Calculated properties

Within r2SCAN, Cl1 S2 Sc1 Sr1 (C2/m, no. 12) is found to have an average distance from the Sc site to its 5 nearest neighbors of 2.581 Å.